Calculated properties

According to RPBE, the (0001) surface of Co2Ir (space group P-3m1) (slab: large) has a hydrogen adsorption energy calculated with the RPBE functional of -0.087 eV.

According to the study of doping limits (r2SCAN, against HSE06's band edges), Y$_2$SiO$_5$ (space group C2/c) has an upper limit of the Fermi level under n-type doping, measured down from the CBM of 0.53 eV and a p-type pinning energy relative to the VBM of 0.98 eV.